Formula, Space group, Case, Theory, Result
6H-silicon carbide, -, under uniaxial strain of +1.5% in the [0001] direction, Tersoff (force field), E(ε) − E(0) 3.863 meV/atom; uniaxial stress σ (positive in tension) 8.111 GPa
CuPd, "Pm-3m, No. 221", in the BePd lattice, r2SCAN meta-GGA, average Fermi velocity 4.539 10⁵ m/s; directionally averaged bare plasma frequency 6.976 eV; ρ × λ (directional average) 7.704 10⁻¹⁶ Ω m²
BeZn2S3, P3m1, -, PET-OMAD-S (machine-learned potential), cell volume per atom 18 Å^3/atom
TaTiC, "P3m1, No. 156", -, DFT (PBEsol), cell volume per atom 13 Å^3/atom